harmonic transition-state theory on RPBE//rev-vdW-DF2 run on N₂H₄* → 2 NH₂* on acac-precovered Ir(211) (1.6 acac/nm²), 1.82 nm² cell, acac: acetylacetonate (remark: the layer has a lower arrangement that the search missed; the layer rearranges into a higher form than its reference, and a lower one may exist; the search may have missed a lower arrangement of the layer; any barrier to entering the layer is left out) finished: log10(sr) at 300 °C, with sr the reactive sticking coefficient without blocking by the layer = 0.0
r2SCAN meta-GGA run on a-In–Ga–Zn–O with cation ratio In:Ga:Zn = 1:4:1, Ga atom (neighbours O at 1.85, 1.89 and 1.93 Å; H at 1.55 Å; nearest metal Zn at 3.10 Å; 1.55 Å from the defect) at an O vacancy holding two H (charge 0; as two H on metals; the missing O was bonded to 2 Ga and 1 Zn; nearest metals Ga at 1.8 Å, Ga at 2.4 Å, Zn at 2.6 Å, Ga at 3.0 Å and Ga at 3.6 Å) (remark: not checked against measurements; a learned potential made the glass; includes a lasting rearrangement of the glass; with the core hole its sign may differ) finished: initial-state Ga 1s core-level binding energy shift relative to the Ga average in the defect-free film = 0.13 eV, initial-state contribution to the Ga 1s binding energy shift, referenced to the same atom with no defect present = 0.10 eV
r²SCAN+rVV10//rev-vdW-DF2 run on reaction AlH(CH₃)₂* → Al(CH₃)₂* + H* on Al-terminated RuAl(100) precovered with 1.9 PF₃ per nm², 1.07 nm² surface supercell (remark: the same calculation in rev-vdW-DF2 missed its lab check on clean surfaces' barriers; it may split as it lands) finished: reaction barrier measured from the adsorbed reactant = 1.03 eV
DFT (PBEsol) run on bare GaN(10-10), band of the symmetric N-C stretch of CH3 bonded to N (mixed with the rock of CH3 bonded to N; one mode per cell) at the reacting site after the step SiMe3(NMe2) → SiMe3* + NMe2*, 1.0 nm² cell (remark: the product may have lower forms) finished: mean internuclear distance r of the bonds taking part in the stretch = 1.442 Å
HSE06 ΔSCF on r²SCAN+rVV10 geometries run on hydroxylated monoclinic HfO2(-111), with 2.3 terminal OH, 2.3 bridging OH and 2.3 H2O per nm², surface Hf atom (bonded to 7 O, and to F of the adsorbate; 2.4 Å below the adsorbate-free surface's top heavy atom) beside reacted XeF2 (split into Xe (with no bond to the surface) and 2 × F (on Hf)), coverage 0.76 per nm² (remark: its lab check passed, but had no case like this; other products may be lower; less sure for a transition metal in a compound) finished: Hf 4f7/2 binding energy shift relative to the substrate peak = 0.56 eV
HSE06 (partly with r²SCAN force constants) + T-matrix and Boltzmann transport run on 4H-carborundum [P6₃mc, No. 186], interstitial Zn (Znᵢ), polytype 4H, charge state 0, defect conc. 1E20/cm³, directional avg. (remark: the same calculation in r2SCAN missed its lab check; from a small supercell, whose images affect the defect strongly) finished: phononic thermal conductivity kph at 200 K = 247 W/m-K, phononic thermal conductivity kph at 400 K = 125 W/m-K, phononic thermal conductivity kph at 600 K = 90.1 W/m-K
TASK run on Mg on Ga's site with added H near the interface of amorphous HfO2 on amorphous InGaZnO4, 3.1 Å into the amorphous InGaZnO4 from interface 1 (remark: one site in one model; shallow levels aren't counted; its depth differs with its charge) finished: most stable defect charge state with the Fermi energy at the amorphous InGaZnO₄ valence-band edge = 2 e, stable charge q with the Fermi energy at the amorphous InGaZnO₄ conduction-band edge = 0.00 e
r2SCAN meta-GGA run on a-In–Ga–Zn–O with cation ratio In:Ga:Zn = 1:1:2, Ga atom (bonded to 4 O; 3.70 Å from the defect) at an O vacancy (charge 0; the missing O was bonded to 2 In and 1 Ga; nearest metals Ga at 1.5 Å, In at 1.7 Å, In at 2.2 Å, Ga at 3.3 Å and Ga at 3.5 Å) (remark: not checked against measurements; a learned potential made the glass; with the core hole its sign may differ) finished: initial-state Ga 1s core-level binding energy shift relative to the Ga average in the defect-free film = 0.25 eV, initial-state contribution to the Ga 1s binding energy shift, referenced to the same atom with no defect present = -0.11 eV